Calculated properties

According to vdW-DF2, a neutral tin antisite on the germanium site in Mg<sub>2</sub>SnGeO<sub>6</sub> (R3, rhombohedral) (40-atom simulation cell, with respect to the elemental phases) (remark: doubtful: it includes the strain energy of another functional's geometry) has an energy of formation of 0.92 eV.
At the SevenNet-l3i5+D3(BJ) (machine-learned potential) level, BiSbSe<sub>3</sub> (R3m, rhombohedral) (remark: without LO-TO splitting) shows a highest Γ-point phonon frequency of 189 1/cm.
According to GGA-PBE, Al (111) (11.7 Å thick film) has a surface energy per unit area of 0.85 J/m^2. In experiments on Al (fcc, Fm-3m), the mean surface energy is 1.169 J/m² (polycrystal, ultrasonic measurement).
According to GGA-PBEsol, rhombohedral ordered Mg0.125Zn0.125Hg0.75Se0.125S0.125Te0.75 (R3m, No. 160) has a ρ of 7.152 g cm⁻³, an average nearest-neighbor distance ⟨d<sub>NN</sub>⟩ of 2.637 Å, a length of lattice vector a of 8.921 Å, a unit-cell edge length c of 21.93 Å, an average distance between each Zn atom and its closest neighbour of 2.350 Å and an average distance between each Mg atom and its closest neighbour of 2.534 Å.
At the GGA-PBE level, a neutral tantalum antisite on the niobium site in Ta<sub>2</sub>NbC<sub>3</sub> (P-3m1, trigonal) (24 atoms/cell) shows a density of states within about 0.4 eV of the Fermi energy of 0.299 states/eV per atom.
At the PW91 level, the (100) surface of PtNiSi2 (Pmn21) (7.0 Å film) shows a density of states within about 0.2 eV of the Fermi energy of 0.436 states/eV per atom.
At the GGA-PBEsol level, Ta<sub>2</sub>CAl (11-20) (R-3m, rhombohedral) (6.2 Å thick film) shows a density of states within about 0.2 eV of the Fermi energy of 0.524 states/eV per atom.
At the GGA-PBE level, a nanosheet of WPBr (remark: doubtful) shows an EA of 2.85 eV.